DFT results

When three-step thermal ALD of TiSi₂ on silicon-terminated C54-phase TiSi₂(111) with Ti(CH₃)Cl₃, SiHCl₃ and H₂ pulsed in that order (doses: 10 Pa for 2 s then 100 Pa for 10 s then 100 Pa for 10 s, with 5 s purges) is calculated with a mean-field microkinetic model on r²SCAN+rVV10//rev-vdW-DF2 (worse than guessing on published processes) (remark: this model missed its lab check; the model has no sink for the precursor's carbon, so any that stays limits growth; saturation is unsure, as dense layers rebuild the surface; etching, with solid SiC favoured; that may be false, as this functional puts deposition too far uphill; the amount may depend on the film's assumed reach), the net GPC (Si, 400 °C) is -10 atoms/nm² and the net GPC (Ti, 400 °C) is -5.0 atoms/nm².
When a neutral Li atom interacting with a neutral Ba atom in vacuum (lowest electronic state found, classical scattering by the repulsive part of the potential, by centre-of-mass energy) is calculated with scalar-relativistic CCSD(T) (remark: not checked against measurements), the cross section for momentum transfer at an energy of 100 eV is 2.55 Å².
When La/Ta co-substituted Pca2₁ ZrO₂ (La on 6.25% of cation sites, Ta on 6.25% of cation sites) ((001) film at -2% biaxial strain, one quasi-random Zr28La2Ta2O64 cell) is calculated with r²SCAN+rVV10, the mean Bader net atomic charge on lanthanum is 2.14 e, the mean Bader net atomic charge on zirconium is 2.68 e, the mean Bader net atomic charge on tantalum is 3.03 e and the mean Bader net atomic charge on oxygen is -1.34 e.
We ran r²SCAN+rVV10 on a slab model of the orthorhombic Pca21 ZrO₂ (011) surface (free-standing, 8 cation layers) (polar axis c, with 3 HCl taken up on each face per 38 Å² cell) (remark: not checked against measurements; it may have no barrier to the lower form; only metastable) and found that its CN_eff (cation layer 7 from the polarization's positive face) is 6.9 and its CN_eff (cation layer 8 from the polarization's positive face) is 6.3.
When a neutral Mo atom interacting with a neutral Sb atom in vacuum (lowest electronic state found, spin-unrestricted) is calculated with scalar-relativistic r²SCAN, the number of excess majority-spin electrons at a distance of 1.5 Å is 3, the number of excess majority-spin electrons at a distance of 1.6 Å is 3, the number of excess majority-spin electrons at a distance of 1.8 Å is 3 and the number of excess majority-spin electrons at a distance of 2 Å is 3.
We ran LAK on r²SCAN geometries on a Zn atom (bonded to 4 O at 1.88 to 2.47 Å) in amorphous InGaZnO4 (cooled at 270 K/ps) (defect-free, quenched sample 3) (remark: such values missed their lab check; a learned potential made the glass) and found that its ⁶⁷Zn quadrupolar coupling constant C_Q is 45.9 MHz.
We ran HISS on a Si dangling bond (backed by two Si and one O) near the interface of SiO2 on Si(001) (1.2 Å into the Si from interface 1, total charge 0, reaction: Si• + NH3 → Si-NH2 + H) (remark: one path at one site in one model; the released atom ends up bonded, not free; an end point may not be fully relaxed; not checked against measurements) and found that its initial-state energy relative to the isolated neutral dangling bond and gas-phase NH₃ is 0.07 eV.
When the reaction Ru(C6H6)(chd) → C12H13Ru* + H* (by C-H scission; Ru(C6H6)(chd) = (benzene)(1,3-cyclohexadiene)ruthenium) at a full inhibitor layer of acetylacetone (enol) (bound by Hacac → C5H7O2* + ½ H2; 2.5 per nm²) on bare Ru(0001) slab (1.57 nm² cell, gas at 10 Pa) is calculated with transition-state theory on rev-vdW-DF2//r²SCAN+rVV10 (remark: not checked against measurements; an unconfirmed saddle; the inhibitors move aside, over an unknown barrier; with estimated vibrations), the Arrhenius activation energy of the reaction from the adsorbed state at 250 °C is 0.93 eV, the decadic logarithm of the rate coefficient in s⁻¹ for reaction out of the adsorbed state at 250 °C is 3.9, the log10(k_−1/s⁻¹) for the reverse step at 250 °C is 11.8 and the log10 of the reactive sticking coefficient at 250 °C is -7.8.
We ran RPBE + transition-state theory with r²SCAN vibrations on a native Rh interstitial in Rh₂Si [Pnma, #62] (remark: the same calculation in r2SCAN missed its lab check on diffusion in compounds) and found that its base-10 logarithm of the c-axis defect diffusivity in cm²/s at 300 °C is -5.5.
We ran scalar-relativistic r²SCAN on a neutral Na atom interacting with a neutral Rh atom in vacuum (lowest electronic state found) and found that its energy of the second-lowest electron configuration found relative to the lowest at r = 0.2 Å is 0.01 eV, its energy of the second-lowest electron configuration found relative to the lowest at r = 0.25 Å is 0.08 eV, its energy of the second-lowest electron configuration found relative to the lowest at r = 0.3 Å is 0.10 eV, its energy of the second-lowest electron configuration found relative to the lowest at r = 0.35 Å is 0.33 eV, its energy of the second-lowest electron configuration found relative to the lowest at r = 0.4 Å is 0.76 eV and its energy of the second-lowest electron configuration found relative to the lowest at r = 0.6 Å is 0.03 eV.
When the reaction Ru(tmm)(CO)3 → RuC7H6O3(NH2)* (in which the surface's Si-N bond parts, with what it took from the surface in brackets; Ru(tmm)(CO)3 = tricarbonyl(trimethylenemethane)ruthenium) on non-crystalline Si₃N₄ with 4.3 surface NH₂ and 4.3 surface NH per square nanometer (1.16 nm² cell) is calculated with optB88-vdW//r²SCAN+rVV10 (remark: not checked against measurements; its edge-sharing tetrahedra may be unusually reactive; one patch of a glass that a learned potential made; the slab has a lower form), the energy of the adsorbed products relative to the separated reactants is -0.61 eV.
We ran harmonic transition-state theory on rev-vdW-DF2 on the reaction Ni(EtCp)* + H* → Ni* + EtCpH* on Ni-terminated δ-Ni2Si(100) (axes b < a < c) (EtCpH: 1-ethylcyclopentadiene) (remark: this method missed its lab check on barriers; the saddle is only one stage's, and another may be higher; DFT didn't follow the whole path) and found that its log10 of the forward reaction rate per site in s⁻¹ at unit coverages and 200 °C is 4.7, its log10 of the forward reaction rate per site in s⁻¹ at unit coverages and 300 °C is 6.2, its log10 of the forward reaction rate per site in s⁻¹ at unit coverages and 400 °C is 7.2 and its log10 kb (s⁻¹ per site, unit coverages) at 300 °C is 9.0.
When one H2 molecule in B-doped silica glass with B/Si = 4/15 (simulated as Si₃₀B₈O₇₂) (at one cell's lowest site, centred 2.95 Å from the nearest atom of the undisturbed glass, closest contact H to O 2.78 Å) is calculated with r²SCAN on r²SCAN+rVV10 geometries (remark: not checked against measurements; the glass is a bond-switching model), the E_sol (vs. free gas, < 0 if bound) is -0.05 eV.
We ran PBE0-D3(BJ)//ωB97X-D3(BJ) on the gas-phase ligand exchange RhCl3 + BH3 → RhHCl2 + BH2Cl (remark: not checked against measurements; a ground state's spin is unsure; part of the path wasn't followed, so the barrier may be higher) and found that its H(TS) − ΣH(isolated starting reactants) at 298 K for step 1 of 2 on the singlet path is -148.3 kJ mol⁻¹.
When the reaction SiN(C(CH3)(NCH3))(CH3)* → Me-amd* + Si* on Sc/Si-terminated ScSi(010) (axes c < a < b) (Me-amd: N,N'-dimethylacetamidinate) is calculated with r²SCAN+rVV10//rev-vdW-DF2 (remark: the same calculation in rev-vdW-DF2 missed its lab check; the program warned about an electronic state), the Ea from the adsorbed reactant is 0.11 eV.
We ran r²SCAN-D4//ωB97X-D3(BJ) on gaseous H2S2 (name: disulfane) and found that its adiabatic ionization potential is 8.81 eV.
We ran rev-vdW-DF2//r²SCAN+rVV10 on the reaction [C2H3O2]* + Mo(PhEt)2 → [C2H3O2]Mo(PhEt)* + PhEt (Mo(PhEt)2 = bis(ethylbenzene)molybdenum) at a full inhibitor layer of acetic acid (bound by AcOH → C2H3O2* + ½ H2; 7.4 per nm²) on bare W(110) slab (1.48 nm² cell) (remark: not checked against measurements; from a constrained structure, not a true saddle) and found that its ETS relative to the separated reactants is 1.43 eV and its ETS − EIS, with the adsorbed state as initial state (IS) is 2.06 eV.
We ran r2SCAN on AlN [P6₃mc, #186] (wurtzite structure, in compression along [2-1-10], other stresses relaxed) (remark: past the first instability in r2SCAN) and found that its Al-N bond length (most elongated or least shortened bond) under a compressive strain of 28% is 1.820 Å, its Al-N bond length (most elongated or least shortened bond) under a compressive strain of 29% is 1.821 Å, its Al-N bond length (most elongated or least shortened bond) under a compressive strain of 29.5% is 1.827 Å and its Al-N bond length (most elongated or least shortened bond) under a compressive strain of 30% is 1.833 Å.
When the reaction HfCp(NMe2)3 → Hf(C5H5)(NMe2)2* + NMe2* (HfCp(NMe2)3 = (cyclopentadienyl)tris(dimethylamido)hafnium) at a full inhibitor layer of 3-hexyne (bound by hexyne → C6H9* + ½ H2; 2.7 per nm²) on bare Cu(111) slab (1.48 nm² cell) is calculated with r²SCAN+rVV10 (remark: not checked against measurements; from a constrained structure, not a true saddle), the ETS relative to the separated reactants is 2.24 eV, the ETS − EIS, with the adsorbed state as initial state (IS) is 3.09 eV and the inhibitor-induced shift in transition-state energy (inhibited minus uninhibited surface, each at its best site) is 3.01 eV.
When the gas-phase dissociative electron attachment e⁻ + SiH3(hmds) → SiH3 + hmds⁻ (hmds: bis(trimethylsilyl)amido) is calculated with PBE0-D3(BJ)//ωB97X-D3(BJ) (remark: not checked against measurements), the thermochemical threshold Eth(0 K) is 1.95 eV.
We ran r2SCAN on a Mn-on-Si substitution in 4H-SiC (on the 2a site with 4 C neighbours at a mean 1.88 Å) and found that its number of unpaired spins in charge state +1 is 2, its number of unpaired spins in charge state 0 is 3, its number of unpaired spins in charge state -1 is 4, its number of unpaired spins in charge state -2 is 5, its Mn local moment for q = +1 (PAW sphere) is 2.24 μB and its Mn local moment for q = 0 (PAW sphere) is 2.90 μB.
We ran PBE0-D3(BJ)//ωB97X-D3(BJ) on the vapor-phase conversion of RhCl(PF₃) into RhH(SiHCl₂)Cl(PF₃) via SiH₂Cl₂ oxidative addition (remark: the same calculation in ωB97M-V missed its lab check on transition metals' reaction enthalpies) and found that its enthalpy of reaction at 298 K is -193.5 kJ mol⁻¹.
When a 2-atom Ti cluster on the bare TiN(100) surface (lowest form found, unreacted with the surface) is calculated with r²SCAN+rVV10 (remark: this method missed its lab check), the binding energy per atom relative to isolated adatoms (positive = bound) is 0.66 eV, the energy cost of splitting off one atom as an isolated adatom is 1.33 eV, the formation energy per atom relative to the bulk metal is 1.51 eV and the mean adsorption energy per atom relative to free atoms (positive = exothermic) is 3.37 eV.
We ran r²SCAN+rVV10 on rev-vdW-DF2 geometries on an ordered monolayer of the phosphonic acid C4H11O3P (R-PO(OH)2 → RPO3H* + ½ H2, R = butyl) on unmodified molybdenum (110) (3.58 molecules per nm², 1 per cell) (remark: not checked against measurements) and found that its monolayer formation energy per molecule from the uncoated substrate and the vapor (negative values favorable) is -3.15 eV and its work function Φ of the uncoated substrate is 4.76 eV.
When Ca:ZrO₂ in the antipolar Pbca phase, 3.12 cation% Ca, with compensating V_O on 1.56% of O sites (stress-free, one quasi-random Zr31CaO63 cell) is calculated with r²SCAN+rVV10, the mean Bader net atomic charge on calcium is 1.58 e, the mean Bader net atomic charge on zirconium is 2.69 e and the mean Bader net atomic charge on oxygen is -1.35 e.
When W interstitial inside the layer of free-standing monolayer 2H-WS₂ is calculated with rev-vdW-DF2 (remark: a further charge may be stable), the favoured charge state q for EF in the middle of the gap is 0.00 e.
We ran PBEsol on r²SCAN geometries on F on O's site (4.4 Å into the monoclinic HfO2(010) from the electrode's outer plane; nearest its centre are F at 0.0 Å, Hf at 2.2 Å and Hf at 2.2 Å) in a stack of MIM structure with a monoclinic HfO₂(010) dielectric and TiN(001) electrodes (remark: atoms' shifts narrowly missed their lab check; one small model of the interface; the stack has a lower, rebuilt form; includes a wider rearrangement of the stack) and found that its defect-induced initial-state O 1s core-level shift for one atom 3.6 Å from the defect center is -0.41 eV, its initial-state O 1s core-electron binding energy shift (ΔCEBE) induced by the defect on one atom lying 3.7 Å from its centre, the lower in value of 2 classes at that radius is -0.79 eV, its initial-state O 1s core-level shift (CLS) in binding energy due to the defect for a single atom at 3.7 Å from its centre (higher in value of 2 inequivalent sites there) is -0.02 eV and its defect-induced initial-state O 1s core-level shift for one atom 3.8 Å from the defect center is -0.18 eV.
When the intermediate in the aqueous cleavage of the Si-Cl bond of Si(OSiH3)(OH)2-Cl (a cluster model of SiO2 with leftover Cl) by acid hydrolysis with H3O⁺ (3 further explicit waters, etchant at 1 mol/L, associative path; at this point: adduct) is calculated with ωB97M-V/SMD//B3LYP-D4, the Wiberg bond order (WBO) of the silicon–chlorine bond to the leaving group is 0.56, the intrinsic atomic orbital partial charge on the central silicon atom is 1.79 e and the IAO atomic charge on the departing Cl atom is -0.54 e.
We ran HSE06 on a N-on-O substitution in anatase TiO₂ (charge +2, spin 1/2, about Cs symmetry, nucleus: Ti with 5 O at 1.84 to 1.96 Å and 1 N at 2.08 Å, 2.08 Å from the atom with the most spin) (remark: this charge is never the stable one) and found that its PAW-sphere p spin population of the atom is -0.002 electrons and its d-projected spin magnetization within the atom's PAW sphere is -0.011 electrons.
We ran LC-ωPBE-D3(BJ)/SMD//B3LYP-D4 with no outer waters and a literature proton hydration energy on the dissociation of [Fe(C₆H₅N₃)(H₂O)₅]³⁺ into [Fe(C₆H₅N₃)(OH)(H₂O)₄]²⁺ and H⁺ in water (ligand, in any protonation state: benzotriazole) (remark: the same calculation in ωB97M-V/SMD missed its lab check; the method's mean absolute error on like measurements is 4.1 log units) and found that its pK_a at 25 °C is -6.1.
We ran r²SCAN+rVV10 on the removal of one surface atom as IrF4(g) on initially bare Ir(111), after adsorbing 11.8 F per nm² (0.76 nm² cell) (remark: not checked against measurements; an upper bound) and found that its ΔE_removal at the most favorable site found, with any ligands drawn from the surface is 4.79 eV.
We ran r²SCAN-D4//ωB97X-D3(BJ) on the gas-phase dissociative ionization e⁻ + AlCl2(NSi2H6) → AlCl(NSi2H6) + Cl⁺ + 2 e⁻ (remark: not checked against measurements) and found that its thermochemical threshold Eth(0 K) is 17.97 eV.